Ti3WAu2 (space group P4/mmm) | r2SCAN | density 11.94 g/cm³ | mean distance to the nearest neighbour 2.763 Å | lattice constant a 3.149 Å | lattice constant c 10.12 Å | mean distance from the Au site to its 14 nearest neighbours 3.019 Å
TaTiW2 (space group P2/m) | r2SCAN | density 15.08 g/cm³ | mean distance to the nearest neighbour 2.752 Å | lattice constant a 2.787 Å | lattice constant b 4.500 Å | lattice constant c 5.313 Å | β of the conventional cell 99.74 °
PtAl (space group Pmmn) | PBEsol | density 12.52 g/cm³ | mean distance to the nearest neighbour 2.564 Å | lattice constant a 2.837 Å | lattice constant b 3.904 Å | lattice constant c 5.317 Å | mean distance from the Pt site to its 12 nearest neighbours 2.789 Å [observed: PtAl (P213): density 12.8 g/cm³ (X-ray)]
Sn3Si2C3 (space group Fmm2) | r2SCAN | density 5.273 g/cm³ | mean distance to the nearest neighbour 2.037 Å | lattice constant a 6.312 Å | lattice constant b 7.370 Å | mean distance from the Sn site to its 4 nearest neighbours 2.594 Å
Sr2MgCrO6 (space group I4/m) | PBEsol | density 5.079 g/cm³ | mean distance to the nearest neighbour 2.000 Å | lattice constant a 5.423 Å | lattice constant c 7.727 Å | mean distance from the Cr site to its 6 nearest neighbours 1.823 Å
TiVSi2 (space group Pmc21) | r2SCAN | density 4.649 g/cm³ | mean distance to the nearest neighbour 2.434 Å | lattice constant a 3.626 Å | lattice constant b 4.875 Å | lattice constant c 6.264 Å | mean distance from the V site to its 7 nearest neighbours 2.557 Å
LiHSe (space group Amm2) | rev-vdW-DF2 | density 2.683 g/cm³ | mean distance to the nearest neighbour 1.898 Å | lattice constant a 3.841 Å | lattice constant b 3.864 Å | mean distance from the Li site to its 14 nearest neighbours 3.178 Å
MgCd3O4 (space group P-43m) | r2SCAN | density 5.819 g/cm³ | mean distance to the nearest neighbour 2.063 Å | lattice constant a 4.952 Å | mean distance from the O site to its 4 nearest neighbours 2.148 Å